compound	system	method	remark	bond length O-Si [Å]	hydrogen-bond length from H to its acceptor (accepted from O) [Å]	hydrogen-bond length from H to its acceptor (accepted from N) [Å]
α-quartz SiO2(10-10) with 7.6 vicinal silanols per nm²	surface O atom (bonded to Si; accepting an H bond from N, accepting an H bond from O; 0.4 Å below the adsorbate-free surface's top heavy atom) beside reacted HNMe2 (turned into C2H8N (with H from the slab, with no bond to the surface)), coverage 0.76 per nm²	r2SCAN+rVV10	other products may be lower	1.58	1.49	1.36